Computed values

| formula | symmetry | case | method | remark | result |
|---|---|---|---|---|---|
| tetragonal copper aluminate | I4_1/amd, tetragonal | Sn(Cu), 1 in 4 | DFT (PBEsol) | - | substitution energy -2.17 eV |
| rutile SnO2 | P42/mnm | Cd substituting for Sn, 1 in 8 | DFT (r2SCAN) | - | lattice constant a 4.785 Å; lattice constant c 3.223 Å; mean distance from the doped site to its 6 nearest neighbours 2.160 Å; change in volume per atom 1.742 % |
| rock salt indium(III) arsenide | - | Na(In), 1 in 16 | PET-OMAD-S (machine-learned potential) | - | substitution energy -0.06 eV |
| In4AsSb3 | Pm | neutral Sb interstitial, 32-atom cell, from the pure elements | DFT (r2SCAN) | - | defect formation energy 2.20 eV |
| Sr2Pt3AuSi4 | P-4m2 | Ga substituting for Au, 1 in 4 | hybrid DFT (HSE06) | - | density of states within about 0.4 eV of the Fermi level 0.328 states/eV per atom |
| tetragonal V3Mn2Co | P4/mmm, tetragonal | Mn(Co)^{×}, 24-atom cell | DFT (r2SCAN) | doubtful | density of states within about 0.4 eV of the Fermi level 0.767 states/eV per atom; spin polarisation near the Fermi level 0.71 %; net spin moment of the cell 4.787 μB; largest spin moment on one atom 2.549 μB |
| tetragonal Ba2CdWO6 | I4/m, tetragonal | - | hybrid DFT (HSE06) | - | lattice constant a 5.892 Å; lattice constant c 8.424 Å |
| rhombohedral Y3ScO6 | R-3, rhombohedral | Mn(Sc) (site 2 of 2), 1 in 4 | DFT (r2SCAN) | doubtful: two programs disagree under PBEsol | net spin moment of the cell 2.001 μB; largest spin moment on one atom 1.924 μB |
| LaNi2Al3 | P6/mmm | neutral Ni vacancy, 54-atom cell, from the pure elements | PET-OMat-S (machine-learned potential) | - | defect formation energy 1.36 eV |
| triclinic MgZr6N | P-1, triclinic | V(Zr)^{×} (14-fold site), 24-atom cell | DFT (r2SCAN) | - | density of states within about 0.4 eV of the Fermi level 0.912 states/eV per atom |
| orthorhombic Ca6PdAu5 | Cmmm, orthorhombic | (0 1 0) surface plane, 7.5 Å film | SevenNet-0 (machine-learned potential) | - | surface energy 0.44 J/m² |
| FeAl6Ge2 | P-62m | (10-10) surface, 17.5 Å film | v2-sregTM | - | density of states within about 0.2 eV of the Fermi level 0.259 states/eV per atom |